Calculated properties

Within r2SCAN, Zn8Mg3Y (space group P3m1, trigonal) is found to have a per-atom electron population of the occupied Y(4d) states of 3.1, an occupied Y 4d band centre relative to EF of -2.17 eV, a per-atom electron population of the occupied Zn(3d) states of 10 and an occupied Zn 3d band centre relative to EF of -7.72 eV.
La3Ni7Si4 (space group C2/m) was studied in r2SCAN, where its per-atom electron population of the occupied Si(3p) states equals 3.1 and its occupied Si 3p band centre relative to EF equals -3.50 eV.
Within r2SCAN, GaNb6Sb (space group Pm-3, cubic) is found to have a per-atom electron population of the occupied Nb(4d) states of 4.3, an occupied Nb 4d band centre relative to EF of -1.80 eV, a per-atom electron population of the occupied Ga(4s) states of 1.0, an occupied Ga 4s band centre relative to EF of -6.90 eV, a per-atom electron population of the occupied Ga(4p) states of 2.4 and an occupied Ga 4p band centre relative to EF of -2.41 eV.
Within r²SCAN+rVV10, Tl5SbSe4Cl2 (space group Amm2, orthorhombic) is found to have a per-atom electron population of the occupied Se(4p) states of 4.5, a selenium 4p band centre (filled states only, valence band top at zero) of -2.00 eV, a per-atom electron population of the occupied Cl(3p) states of 5.4 and a chlorine 3p band centre (filled states only, valence band top at zero) of -2.51 eV.